1. Au1 Cu2 Sn3 (P-3m1), neutral vacant Sn site (site 1 of 3), 36-atom supercell, elemental reference states: DFT-HSE06 (remark: doubtful: it includes the strain energy of another functional's geometry) defect formation energy 1.48 eV
2. Cr1 Hf2 Si2 (P4/mbm), (100)-oriented surface, 16.0 Å thick: DFT-HSE06 electronic density of states near the Fermi level (within about 0.2 eV) 0.367 states/eV per atom, spin polarisation near the Fermi level -19.34 %, largest local magnetic moment (spin contribution) 3.408 μ_B
3. Au1 Cu1 Sn1 (I4/mmm): DFT-PBEsol volume per atom 17.7 A^3/atom
4. Ag1 As1 K1 Rb1 (P2_1/m): MACE-MPA-0 (machine-learned potential) compression modulus 19 GPa
5. InAl3P2As2 (R3m), (11-20) surface, 10.0 Å film: vdW-DF-cx (remark: doubtful: it includes the strain energy of another functional's geometry) E_surf 0.90 J/m²
6. SrAg2Te2 (P-3m1), (10-11) surface, 14.2 Å film: DFT-PBEsol E_vac − E_CBM 3.25 eV
7. C3 Nb1 Ta1 Ti2 (R3m), neutral Nb interstitial, cell size N_atoms = 28: mBEEF (remark: doubtful: the cell, or its vacuum, may be too small for this result) electronic density of states near the Fermi level (within about 0.4 eV) 0.383 states/eV per atom
8. Au1 Ca2 N1 (Cmcm), (110)-oriented surface, 6.8 Å thick: r2SCAN+D4 (remark: doubtful: it includes the strain energy of another functional's geometry) E_surf 1.18 J/m²